Calculated properties

| compound | symmetry | case | method | remark | result |
|---|---|---|---|---|---|
| Mg2AsI | P3m1 | - | SCAN | - | theoretical minimum direct band gap 2.251 eV |
| orthorhombic MgGeN2 | Pna21 | (100) surface, 8.2 Å film | LDA | doubtful: it includes the strain energy of another functional's geometry | surface energy per unit area 1.95 J/m^2 |